Relaxed structures from a DFT study of Al on Hf's site next to Y on Hf's site in HfO2 (Pca21)

They can include metastable forms, forms that only their symmetry keeps from distorting, and reference structures, such as a clean host or a free molecule. Many lattices were held, and may come from another functional. Learned potentials proposed many of the starting structures, and made any amorphous part.

A supercell with the defect (1 Al, 46 Hf, 96 O and 1 Y atoms, charge -1, net moment 1 μB), relaxed in HSE06:
144
Lattice="-5.2461 -10.0602 5.0588 -5.2461 5.0301 -10.1176 5.2461 -5.0301 -10.1176" pbc="T T T"
Hf -0.171 -1.175 -17.692
O -1.318 -4.88 -16.469
O -1.42 0.18 -16.438
O -3.307 -2.871 -15.876
O -0.703 -2.177 -15.889
Hf 0.161 -3.875 -15.165
Hf -2.449 -1.175 -15.16
Y -2.494 -6.252 -15.116
O -3.911 -5.153 -13.862
O -1.173 -4.814 -13.854
O -3.826 -0.173 -13.911
O -1.204 0.17 -13.909
O -4.497 -7.849 -13.418
O 0.709 -2.851 -13.359
O -4.537 -2.823 -13.37
O -1.917 -2.17 -13.358
O -1.876 -7.206 -13.182
Hf -5.421 -6.19 -12.664
Hf -2.784 -8.884 -12.644
Hf -0.157 -6.225 -12.606
Hf -2.788 -3.862 -12.639
Hf 2.441 -3.843 -12.636
Hf -0.175 -1.181 -12.638
Hf -2.786 1.182 -12.641
O -4.033 -10.245 -11.383
O -1.39 -9.865 -11.428
O -4.025 -5.24 -11.358
O 1.219 -5.213 -11.363
O 3.814 -4.843 -11.38
O -4.037 -0.197 -11.375
O -1.422 0.167 -11.379
O -1.41 -4.836 -11.348
O -5.953 -7.219 -10.879
O -3.322 -2.862 -10.855
O -3.318 -7.91 -10.813
O 1.906 -2.853 -10.834
O -5.956 -2.181 -10.836
O -0.707 -2.171 -10.812
O -3.332 2.16 -10.84
O -0.672 -7.174 -10.745
Hf -2.443 -11.231 -10.131
Hf -5.073 -8.875 -10.098
Hf 0.195 -8.884 -10.103
Hf -2.446 -6.208 -10.098
Hf 2.799 -6.199 -10.099
Hf -5.066 -3.866 -10.128
Hf 0.16 -3.867 -10.098
Hf -2.458 -1.189 -10.104
Hf -5.071 1.179 -10.122
O -3.834 -10.255 -8.858
O -1.211 -9.87 -8.878
O -6.445 -4.852 -8.912
O -6.444 0.169 -8.867
O -3.834 -5.224 -8.814
O 1.412 -5.213 -8.84
O 4.044 -4.853 -8.847
O -1.222 -4.838 -8.826
O -3.837 -0.18 -8.845
O -1.222 0.191 -8.849
O -7.154 -7.237 -8.369
O -4.51 -2.836 -8.376
O -1.928 -12.223 -8.318
O -4.55 -7.889 -8.303
O 0.72 -7.889 -8.29
O -1.923 -7.199 -8.282
O 3.336 -7.214 -8.297
O 0.701 -2.859 -8.297
O -7.141 -2.174 -8.26
O -1.939 -2.172 -8.273
O -4.532 2.178 -8.313
Hf -0.179 -11.226 -7.595
Hf -2.816 -8.884 -7.592
Hf 2.468 -8.908 -7.555
Hf -0.182 -6.211 -7.58
Hf -8.064 -3.892 -7.615
Hf 2.448 -3.851 -7.577
Hf -5.376 -1.169 -7.622
Hf -0.189 -1.18 -7.581
Hf -2.787 1.201 -7.583
Hf -5.436 -6.171 -7.54
Hf -2.861 -3.864 -7.541
O -6.829 -5.031 -6.483
O 1.152 -10.187 -6.36
O -4.044 -10.244 -6.327
O -1.438 -9.873 -6.339
O -9.361 -5.274 -6.326
O 1.198 -5.218 -6.317
O -1.452 -4.833 -6.304
O -4.013 -0.206 -6.319
O -1.407 0.199 -6.326
O -4.123 -5.146 -6.246
O -0.701 -12.228 -5.793
O -3.338 -7.879 -5.788
O -5.968 -7.25 -5.786
O -0.709 -7.184 -5.77
O -8.573 -2.997 -5.841
O 1.897 -2.853 -5.791
O -5.68 -2.509 -5.795
O -0.749 -2.183 -5.774
O -3.33 2.167 -5.778
O -3.429 -2.837 -5.697
Hf 0.179 -13.931 -5.077
Hf -2.456 -11.23 -5.065
Hf -5.082 -8.894 -5.058
Hf 0.16 -8.873 -5.052
Hf -7.699 -6.187 -5.078
Hf -2.472 -6.198 -5.049
Hf 0.167 -3.858 -5.047
Hf -2.455 -1.14 -5.042
Al -4.852 -3.904 -4.806
O -6.343 -4.808 -3.94
O -3.848 -10.255 -3.801
O -1.245 -9.861 -3.815
O -9.065 -5.209 -3.798
O -3.804 -5.172 -3.786
O -1.202 -4.841 -3.786
O -3.833 -0.181 -3.784
O -1.223 0.199 -3.8
O -1.91 -12.238 -3.267
O -4.535 -7.871 -3.264
O -1.926 -2.164 -3.254
O -7.156 -7.164 -3.232
O -1.927 -7.193 -3.247
O -4.527 -2.877 -3.217
O 0.699 -2.866 -3.245
Hf -5.409 -6.161 -2.573
Hf -2.807 -8.888 -2.537
Hf -0.173 -6.2 -2.521
Hf -2.778 -3.84 -2.5
Hf -0.188 -1.177 -2.538
O -4.042 -10.246 -1.281
O -1.406 -9.878 -1.3
O -4.019 -5.229 -1.261
O -1.407 -4.851 -1.254
O -3.318 -7.905 -0.712
O -5.952 -7.19 -0.738
O -3.322 -2.857 -0.705
O -0.731 -2.191 -0.73
Hf -2.437 -11.237 -0.01
Hf -5.08 -8.872 -0.012
Hf -2.445 -6.215 0.013
O -3.855 -10.272 1.24
O -3.817 -5.215 1.263
O -4.557 -7.877 1.774
